Computed values

Compound	Symmetry	Case	Functional	Result
PbGe	No. 156	antimony on the lead site (site 1 of 3), 1 out of 12	optB88-vdW	electronic density of states near the Fermi level (within about 0.4 eV) 0.433 states/eV per atom
breithauptite (SbNi)	No. 194	-	GGA-PBEsol	electronic density of states near the Fermi level (within about 0.4 eV) 0.524 states/eV per atom
rock-salt hafnium carbide	No. 225	neutral hydrogen at an interstitial site, 32 atoms/cell	GGA-PBEsol	electronic density of states near the Fermi level (within about 0.4 eV) 0.146 states/eV per atom
gallium telluride (GaTe)	No. 164	silicon on the gallium site, 1 out of 18	GGA-PBE	electronic density of states near the Fermi level (within about 0.4 eV) 0.317 states/eV per atom
cubic Cu5Lu	-	zinc on the copper site (16-fold site), 1 out of 20	GGA-PBEsol	electronic density of states near the Fermi level (within about 0.4 eV) 0.480 states/eV per atom
SnAgSc	No. 189	lead on the silver site, Pb doping level: 11.1%	r²SCAN	electronic density of states near the Fermi level (within about 0.4 eV) 0.415 states/eV per atom
Ti2CSn MAX phase	No. 194	neutral vacancy on the tin sublattice, +1.6% biaxial strain in the (0001) plane of the ordered structure, 32-atom supercell	GGA-PBEsol	electronic density of states near the Fermi level (within about 0.4 eV) 0.542 states/eV per atom
tantalum disulfide (TaS2)	-	neutral antisite sulfur on the tantalum sublattice in a sheet, 36 atoms/cell	LDA	electronic density of states near the Fermi level (within about 0.4 eV) 0.416 states/eV per atom
Be3PBi	No. 25	-	GGA-PBE	electronic density of states near the Fermi level (within about 0.4 eV) 0.181 states/eV per atom
WMo2TiSe8	P-6m2	-	PBE+D3(BJ)	electronic density of states near the Fermi level (within about 0.4 eV) 0.195 states/eV per atom
MoFeAs2	No. 31	tungsten on the molybdenum site, W doping level: 12.5%	GGA-PBE	electronic density of states near the Fermi level (within about 0.4 eV) 0.688 states/eV per atom; spin polarisation near the Fermi level -44.71 %; net magnetic moment of the simulation cell (spin only) 16.23 Bohr magnetons; max. atomic spin moment ms 1.953 Bohr magnetons
WN	P63mc	(10-10) surface, 7.5 Å film	GGA-PBE	electronic density of states near the Fermi level (within about 0.4 eV) 0.598 states/eV per atom
Pd5InP	P4/mmm	S substituting for P, 1 in 4	GGA-PBEsol	electronic density of states near the Fermi level (within about 0.4 eV) 0.257 states/eV per atom
AgScGe	No. 157	neutral antisite silver on the germanium sublattice (next to 3 Ag and 6 Sc), 27 atoms/cell	GGA-PBEsol	electronic density of states near the Fermi level (within about 0.4 eV) 0.407 states/eV per atom
Ti2VTa2C5	R-3m	Pb substituting for Ta, 16.7% Pb	GGA-PBE	electronic density of states near the Fermi level (within about 0.4 eV) 0.343 states/eV per atom
Ni5Fe2Mn	No. 21	neutral vacancy on the nickel sublattice (site 1 of 4), 32 atoms/cell	GGA-PBEsol	electronic density of states near the Fermi level (within about 0.4 eV) 1.064 states/eV per atom; spin polarisation near the Fermi level -25.01 %; net magnetic moment of the simulation cell (spin only) 45.64 Bohr magnetons; max. atomic spin moment ms 2.987 Bohr magnetons
Al5BN4P2	No. 156	arsenic on the phosphorus site (3-fold site), 1 out of 8	PBE+D3	electronic density of states near the Fermi level (within about 0.4 eV) 0.105 states/eV per atom
cubic Laves phase Rh2Sr	-	neutral carbon at an interstitial site, 24 atoms/cell	rVV10	electronic density of states near the Fermi level (within about 0.4 eV) 1.003 states/eV per atom
Sn2Li7	No. 65	indium on the tin site (next to 14 Li), 1 out of 8	GGA-PBEsol	electronic density of states near the Fermi level (within about 0.4 eV) 0.210 states/eV per atom
ordered WGe0.5Si1.5	No. 65	molybdenum on the tungsten site (next to 10 Si), 1 out of 8	GGA-PBE	electronic density of states near the Fermi level (within about 0.4 eV) 0.167 states/eV per atom
TaNbC2	P4/mmm	neutral Nb vacancy, 32-atom cell	GGA-PBEsol	electronic density of states near the Fermi level (within about 0.4 eV) 0.327 states/eV per atom
ordered Ta0.5Nb0.5Se4	No. 89	-	GGA-PBEsol	electronic density of states near the Fermi level (within about 0.4 eV) 0.274 states/eV per atom
Ti2TaBa3O9	No. 123	-	GGA-PBE	electronic density of states near the Fermi level (within about 0.4 eV) 0.196 states/eV per atom
Ni3Fe5	No. 21	zinc on the iron site (site 3 of 4), biaxial ε∥ = +2% in (001) ({110} in cubic indices), 20% Zn	optB88-vdW	electronic density of states near the Fermi level (within about 0.4 eV) 0.923 states/eV per atom; spin polarisation near the Fermi level -48.09 %; net magnetic moment of the simulation cell (spin only) 11.55 Bohr magnetons; max. atomic spin moment ms 2.525 Bohr magnetons